1. Bi3OTe3 [P63/m], (12-32) surface: r²SCAN+rVV10 surface energy γ 0.4 J/m2
2. Sc3Zr2Sb3 [P63/mcm], (0001)-oriented surface: r2SCAN surface energy γ 1.2 J/m2
3. LiBi9Si6O26 [P3], (01-12)-oriented surface: r2SCAN (remark: may be polar) surface energy γ 0.8 J/m2
4. ScIr3B [Pm-3m], (2 2 1)-oriented surface: r²SCAN+rVV10 surface energy γ 2.6 J/m2
5. β-MoB2 [R-3m], (10-17) surface: r²SCAN+rVV10 surface energy γ 3.2 J/m2
6. SrY15Au16 [Fm-3m], (211) surface: r2SCAN surface energy γ 1.1 J/m2
7. AgCuHgGeS4 [I-4], (001) surface: r²SCAN+rVV10 surface energy γ 0.5 J/m2
8. La8Sc7VO24 [P-1], (0 2 1)-oriented surface: r2SCAN surface energy γ 1.2 J/m2
9. ZrTiAs [Pnma], (1 0 1)-oriented surface: r²SCAN+rVV10 surface energy γ 2.1 J/m2
10. ordered GeSe0.75S0.25 [Pm], (0 0 1)-oriented surface: r2SCAN surface energy γ 0.1 J/m2
11. Cu2GeS3 [Imm2], (1 0 1)-oriented surface: r2SCAN surface energy γ 0.4 J/m2
12. HoZrAl4 [F-43m], (1 1 1)-oriented surface: r2SCAN surface energy γ 1.5 J/m2
13. Ba5In2O2 [C2/m], (1 1 0)-oriented surface: r²SCAN+rVV10 surface energy γ 0.5 J/m2
14. Pb16Zr15WO48 [P1], (1 0 -1)-oriented surface: r2SCAN surface energy γ 0.9 J/m2
15. Hf2CuN [Cmcm], (150) surface: PBEsol surface energy γ 1.8 J/m2
16. alacranite (As8S9), (1 1 1)-oriented surface: r²SCAN+rVV10 surface energy γ 0.2 J/m2
17. Rb2CdSnTe4 [I-42m], (3 0 1)-oriented surface: r²SCAN+rVV10 surface energy γ 0.4 J/m2
18. Hf4Al3 [P6/mmm], (11-20)-oriented surface: r2SCAN surface energy γ 2.1 J/m2
19. Y2RhGa3 [Cm], (3 1 -2)-oriented surface: r²SCAN+rVV10 surface energy γ 1.4 J/m2
20. wurtzite ZnTe [P63mc], (11-20) surface: r²SCAN+rVV10 surface energy γ 0.4 J/m2 [experiment: ZnTe (F-43m): surface energy = 0.56 J/m² ((110) face, fracture energy, fracture experiments)]
21. LiLa20Ag3S32 [I-4], (1 0 0)-oriented surface: r2SCAN surface energy γ 0.6 J/m2
22. La3AgGeS7 [P63], (11-21)-oriented surface: r2SCAN surface energy γ 0.7 J/m2
23. YRh2 [P63/mmc], (0001) surface: r²SCAN+rVV10 surface energy γ 2.2 J/m2
24. Sc5GeTe4 [I4/m], (001) surface: r²SCAN+rVV10 surface energy γ 0.6 J/m2